Calculated properties

| Crystal | Space group | Case | Functional | Remark | Result |
|---|---|---|---|---|---|
| Sr3CaPt2Pd | R3m, rhombohedral | - | r2SCAN | - | density of states within about 0.4 eV of the Fermi energy 0.316 states/eV per atom; modulus of rigidity (Hill average) 20.76 GPa; Young's modulus (Voigt–Reuss–Hill average) 54.40 GPa; alloy formation enthalpy from the R-3m parent compounds Ca4Pt2Pd and Sr4Pt2Pd 18.61 meV/atom; Poisson's ratio (Hill) 0.310; longitudinal sound velocity v_l (polycrystalline) 3.294 km/s |
| Y3Co7Si2 | C2/m, monoclinic | - | PBEsol | doubtful: it relaxed to a cell whose proportions differ from the given one's by over 8% | density of states within about 0.4 eV of the Fermi energy 0.996 states/eV per atom; spin polarization around the Fermi energy -21.82 %; maximum local spin moment 1.142 μB |
| Sc2PSe | Pmmn, orthorhombic | - | r2SCAN | - | density of states within about 0.4 eV of the Fermi energy 0.372 states/eV per atom |
| UTcC2 | Pnma, orthorhombic | - | PBEsol | - | density of states within about 0.4 eV of the Fermi energy 1.160 states/eV per atom |
| LaAg2Al2 | Cmme | Li substituting for Ag (4-fold site), 1 in 12 | HISS | - | density of states within about 0.4 eV of the Fermi energy 0.468 states/eV per atom |
| CaMg5Y4 | P4/mmm, tetragonal | neutral yttrium vacancy (8-fold site), periodic cell with 40 atoms | MS-PBEl | - | density of states within about 0.4 eV of the Fermi energy 0.957 states/eV per atom |
| Pt2CuAl | P4/mmm, tetragonal | germanium-on-copper substitution, 1 in every 8 substituted | rev-vdW-DF2 | - | density of states within about 0.4 eV of the Fermi energy 0.237 states/eV per atom |
| CoSi | P21/c, monoclinic | iridium-on-cobalt substitution, 1 in every 16 substituted | r2SCAN | - | density of states within about 0.4 eV of the Fermi energy 0.207 states/eV per atom |
| ordered TiIn0.5Al0.5 | P4/mmm, tetragonal | - | PBEsol | - | density of states within about 0.4 eV of the Fermi energy 0.825 states/eV per atom; modulus of rigidity (Hill average) 63.12 GPa; Young's modulus (Voigt–Reuss–Hill average) 160.0 GPa; elastic stiffness coefficient c11 203.7 GPa; elastic stiffness coefficient c12 67.80 GPa; elastic stiffness coefficient c13 76.68 GPa |
| Ni4AuZn3 | Pmma, orthorhombic | - | HSE06 | - | density of states within about 0.4 eV of the Fermi energy 0.326 states/eV per atom |
| HfTa3Nb2N6 | P3m1, trigonal | neutral hafnium vacancy, periodic cell with 48 atoms | r2SCAN | - | density of states within about 0.4 eV of the Fermi energy 0.231 states/eV per atom |
| Mg7In | C2/m, monoclinic | - | MS-B86bl | - | density of states within about 0.4 eV of the Fermi energy 0.409 states/eV per atom |
| Sc2ZrAlC | P4/mmm | - | LDA | - | density of states within about 0.4 eV of the Fermi energy 0.407 states/eV per atom |
| Mg3Y3CuZnGa | P3 | neutral Mg vacancy, 27-atom cell | r2SCAN | - | density of states within about 0.4 eV of the Fermi energy 0.723 states/eV per atom |
| CaAg2Zn9 | C2/m, monoclinic | neutral zinc vacancy (site 2 of 3), periodic cell with 36 atoms | HSE06 | - | density of states within about 0.4 eV of the Fermi energy 0.240 states/eV per atom |
| Ba2IrO4 | I4/mmm | Rb substituting for Ba, 1 in 10 | r2SCAN+D3(BJ) | - | density of states within about 0.4 eV of the Fermi energy 0.480 states/eV per atom |
| Ca3Au2Zn2Sb4 | P-3m1, trigonal | neutral antimony-on-zinc antisite defect, periodic cell with 44 atoms | HSE06 | - | density of states within about 0.4 eV of the Fermi energy 0.115 states/eV per atom |
| Sc2AgAl2 | P4/mbm, tetragonal | platinum-on-silver substitution, 1 in every 6 substituted | HSEsol | - | density of states within about 0.4 eV of the Fermi energy 0.507 states/eV per atom |
| ordered Pt2Ge0.5Si0.5 | P4/mmm, tetragonal | neutral silicon vacancy, periodic cell with 24 atoms | HSE06 | - | density of states within about 0.4 eV of the Fermi energy 0.278 states/eV per atom |
| Ta3AlB8 | P6/mmm | Cl substituting for B (site 1 of 2), 12.5% Cl | v2-sregTM | doubtful: the average over energy may be far from the value at the Fermi level itself, and can even change the other way | density of states within about 0.4 eV of the Fermi energy 0.265 states/eV per atom |
| MnNiZn6 | P4/mmm | neutral Zn vacancy (site 1 of 2), 32-atom cell | r2SCAN+rVV10 | - | density of states within about 0.4 eV of the Fermi energy 0.354 states/eV per atom; spin polarization around the Fermi energy -12.25 %; net magnetic moment of the simulation cell (spin only) 13.86 μB; maximum local spin moment 3.730 μB |
| Rb2IrO2F4 | C2/m | - | PBEsol | - | density of states within about 0.4 eV of the Fermi energy 0.371 states/eV per atom; spin polarization around the Fermi energy 62.24 %; maximum local spin moment 0.335 μB |
| LaIrZn11 | P-1, triclinic | - | HSE06 | - | density of states within about 0.4 eV of the Fermi energy 0.281 states/eV per atom |
| La4B2O5 | C2/m, monoclinic | - | PBEsol | - | density of states within about 0.4 eV of the Fermi energy 0.382 states/eV per atom |